{"formula": "MgPd2", "sg": "#62", "case": "r2SCAN-relaxed structure, b < a < c", "xc": "r²SCAN + spin-orbit coupling + Boltzmann transport with a constant mean free path", "remark": "not checked against measurements", "transverse orbital magnetoresistance ratio averaged over three axes for field times mean free path of 100 T nm [%]": 3.0, "transverse orbital magnetoresistance ratio averaged over three axes for field times mean free path of 1000 T nm [%]": 60, "orbital Δρ/ρ (B ∥ I, three-axis average, Bℓ = 100 T nm) [%]": 1.0, "orbital Δρ/ρ (B ∥ I, three-axis average, Bℓ = 1000 T nm) [%]": 14}
{"formula": "amorphous indium gallium oxide with an atomic In:Ga ratio of 1:5", "case": "Ga atom (bonded to 4 O; to 5 O without the defect; 2.18 Å from the defect) at an O vacancy holding one H (charge +1; as H on metal; the missing O was bonded to 3 Ga; nearest metals Ga at 1.8 Å, Ga at 1.8 Å, Ga at 2.2 Å, Ga at 3.5 Å and Ga at 3.9 Å)", "xc": "DFT (r2SCAN)", "remark": "such values missed their lab check; a learned potential made the glass; the sign means little, as η is near 1", "⁷¹Ga QCC (C_Q) [MHz]": 10.6, "quadrupolar asymmetry": 0.98}
{"formula": "reaction of the F⁻ anion with SiF3–SnH3 (model compound for SiGeSn) that cleaves the Si–Sn linkage in water", "case": "3 additional explicit water molecules, 1 M etchant, associative mechanism", "xc": "LC-ωPBE-D3(BJ)/SMD//B3LYP-D4", "remark": "this method missed its lab check; the change with temperature is unreliable; rough, as its top isn't a saddle", "per-bond log10 TST rate (rate in s⁻¹) for 1 M etchant at T = 80 °C": 6.8}
{"formula": "freestanding (011)-oriented nonpolar Pbcn Hf0.5Zr0.5O2 thin film with a thickness of 5 cation layers", "case": "orientation given in the axes of a 4.9 × 5.7 × 5.2 Å cell, Hf planes alternating with Zr planes, both faces clean", "xc": "r²SCAN on r²SCAN+rVV10 geometries", "remark": "not checked against measurements", "parent-crystal ΔE vs. bulk monoclinic (P21/c) [meV per cation]": 107.4}
{"formula": "BH2OC(CH3)(CHC(CH3)(O)) adsorbed on Mo(321)", "xc": "rev-vdW-DF2", "remark": "this method missed its lab check on binding energies", "adsorption Gibbs free energy ΔG_ads(T, p) at T = 200 °C and p = 10 Pa, harmonic approximation [eV]": -2.21, "adsorption Gibbs free energy ΔG_ads(T, p) at T = 300 °C and p = 10 Pa, harmonic approximation [eV]": -1.90, "adsorption Gibbs free energy ΔG_ads(T, p) at T = 400 °C and p = 10 Pa, harmonic approximation [eV]": -1.60}
{"formula": "H-covered Si(110)", "case": "band of the Ge-H stretch of GeH bonded to Ge and two Si (2 modes per cell) at the reacting site before the step H* + H* → H2(g) (at two bonded surface atoms (Ge-H and Ge-H)), 1.3 nm² cell", "xc": "r²SCAN+rVV10", "harmonic band position averaged over modes with intensities as weights [cm-1]": 2066, "anharmonicity-corrected wavenumber (Morse model) [cm-1]": 1985, "vibrational wavenumber in the harmonic approximation with hydrogen exchanged for deuterium [cm-1]": 1471}
{"formula": "a 5-atom Mo cluster on bare MgO(100)", "case": "lowest form found, unreacted with the surface", "xc": "DFT (PBEsol)", "remark": "the same calculation in r2SCAN+rVV10 missed its lab check; the program warned about an electronic state", "−E_form per atom of the adsorbed cluster, relative to isolated adatoms (positive = stable) [eV]": 3.55, "energy required to detach a single atom from the cluster onto the bare surface as an isolated adatom [eV]": 4.37, "energy per atom above the bulk-metal reference [eV]": 2.98, "mean adsorption energy per atom relative to free atoms (positive = exothermic) [eV]": 4.14, "dissociation energy into adsorbed 3-atom and 2-atom clusters [eV]": 4.49}
{"formula": "gaseous AcOtBu", "case": "name: tert-butyl acetate", "xc": "r²SCAN-D4//ωB97X-D3(BJ)", "remark": "this method's mean absolute error is over its lab check's limit", "IP_vert [eV]": 9.42}